Calculated properties

With r2SCAN+rVV10 shifted to the HSE06 gap, we obtain for C13H13NO5 (space group Pc, no. 7) an optical absorption edge at 1 μm⁻¹ (direct transitions only) of 3.69 eV, a computed blueshift of the absorption onset from the bandgap of 0.04 eV, an optical absorption edge at 10 μm⁻¹ (direct transitions only) of 3.72 eV, a direct-transition absorption coefficient α(589 nm) of 0.00 per μm and a theoretical maximum power conversion efficiency of a 0.5 μm thick solar cell from direct absorption of 0.6 %.
Calculations on C12H32N2O20P4Sn6 (space group P-1, no. 2) with r2SCAN+rVV10 shifted to the HSE06 gap yield an optical absorption edge at 1 μm⁻¹ (direct transitions only) of 4.55 eV, a computed blueshift of the absorption onset from the bandgap of 0.00 eV, an optical absorption edge at 10 μm⁻¹ (direct transitions only) of 4.55 eV, a direct-transition absorption coefficient α(589 nm) of 0.00 per μm and a theoretical maximum power conversion efficiency of a 0.5 μm thick solar cell from direct absorption of 0.0 %.
With r2SCAN+U shifted to the HSE06 gap, we obtain for RbCr(CO3)2 (space group R-3) an optical absorption edge at 1 μm⁻¹ (direct transitions only) of 4.78 eV, a computed blueshift of the absorption onset from the bandgap of 0.09 eV, an optical absorption edge at 10 μm⁻¹ (direct transitions only) of 4.84 eV, a direct-transition absorption coefficient α(589 nm) of 0.00 per μm and a theoretical maximum power conversion efficiency of a 0.5 μm thick solar cell from direct absorption of 0.0 %.
Calculations on YSF (space group R-3m) with r2SCAN shifted to the HSE06 gap yield an optical absorption edge at 1 μm⁻¹ (direct transitions only) of 4.16 eV, a computed blueshift of the absorption onset from the bandgap of 0.77 eV, an optical absorption edge at 10 μm⁻¹ (direct transitions only) of 4.31 eV, a direct-transition absorption coefficient α(589 nm) of 0.00 per μm and a theoretical maximum power conversion efficiency of a 0.5 μm thick solar cell from direct absorption of 0.0 %.
With r2SCAN shifted to the HSE06 gap, we obtain for Cu2MoO5 (space group C2/m, no. 12) an optical absorption edge at 1 μm⁻¹ (direct transitions only) of 3.19 eV, a computed blueshift of the absorption onset from the bandgap of 0.11 eV, an optical absorption edge at 10 μm⁻¹ (direct transitions only) of 3.29 eV, a direct-transition absorption coefficient α(589 nm) of 0.00 per μm and a theoretical maximum power conversion efficiency of a 0.5 μm thick solar cell from direct absorption of 2.8 %.
Calculations on Cs2SnS4 (space group C2/m, no. 12) with r2SCAN+rVV10 shifted to the HSE06 gap yield an optical absorption edge at 1 μm⁻¹ (direct transitions only) of 3.19 eV, a computed blueshift of the absorption onset from the bandgap of 0.22 eV, an optical absorption edge at 10 μm⁻¹ (direct transitions only) of 3.85 eV, a direct-transition absorption coefficient α(589 nm) of 0.00 per μm and a theoretical maximum power conversion efficiency of a 0.5 μm thick solar cell from direct absorption of 2.7 %.
Calculations on Na4CuO3 (space group Cc) with r2SCAN shifted to the HSE06 gap yield an optical absorption edge at 1 μm⁻¹ (direct transitions only) of 2.87 eV, a computed blueshift of the absorption onset from the bandgap of 0.07 eV, an optical absorption edge at 10 μm⁻¹ (direct transitions only) of 4.00 eV, a direct-transition absorption coefficient α(589 nm) of 0.00 per μm and a theoretical maximum power conversion efficiency of a 0.5 μm thick solar cell from direct absorption of 5.5 %.
Calculations on CaTiSb(PO4)3 (space group R3c, no. 161) with r2SCAN shifted to the HSE06 gap yield an optical absorption edge at 1 μm⁻¹ (direct transitions only) of 3.69 eV, a computed blueshift of the absorption onset from the bandgap of 0.04 eV, an optical absorption edge at 10 μm⁻¹ (direct transitions only) of 4.44 eV, a direct-transition absorption coefficient α(589 nm) of 0.00 per μm and a theoretical maximum power conversion efficiency of a 0.5 μm thick solar cell from direct absorption of 0.5 %.
With r2SCAN+rVV10 shifted to the HSE06 gap, we obtain for C12H10Cl2N2 (space group P-1, no. 2) an optical absorption edge at 1 μm⁻¹ (direct transitions only) of 3.77 eV, a computed blueshift of the absorption onset from the bandgap of 0.35 eV, an optical absorption edge at 10 μm⁻¹ (direct transitions only) of 3.90 eV, a direct-transition absorption coefficient α(589 nm) of 0.00 per μm and a theoretical maximum power conversion efficiency of a 0.5 μm thick solar cell from direct absorption of 0.4 %.
With r2SCAN+U shifted to the HSE06 gap, we obtain for YbMn(PO4)2 (space group P-1) an optical absorption edge at 1 μm⁻¹ (direct transitions only) of 3.48 eV, a computed blueshift of the absorption onset from the bandgap of 0.05 eV, an optical absorption edge at 10 μm⁻¹ (direct transitions only) of 3.48 eV, a direct-transition absorption coefficient α(589 nm) of 0.00 per μm and a theoretical maximum power conversion efficiency of a 0.5 μm thick solar cell from direct absorption of 1.2 %.
Calculations on Ba5O(PO4)3 (space group P63/m) with r2SCAN shifted to the HSE06 gap yield an optical absorption edge at 1 μm⁻¹ (direct transitions only) of 3.21 eV, a computed blueshift of the absorption onset from the bandgap of 0.11 eV, an optical absorption edge at 10 μm⁻¹ (direct transitions only) of 8.34 eV, a direct-transition absorption coefficient α(589 nm) of 0.00 per μm and a theoretical maximum power conversion efficiency of a 0.5 μm thick solar cell from direct absorption of 2.4 %.
With r2SCAN+rVV10 shifted to the HSE06 gap, we obtain for Cs4Al2S5 (space group P-1, no. 2) an optical absorption edge at 1 μm⁻¹ (direct transitions only) of 4.27 eV, a computed blueshift of the absorption onset from the bandgap of 0.17 eV, an optical absorption edge at 10 μm⁻¹ (direct transitions only) of 4.93 eV, a direct-transition absorption coefficient α(589 nm) of 0.00 per μm and a theoretical maximum power conversion efficiency of a 0.5 μm thick solar cell from direct absorption of 0.0 %.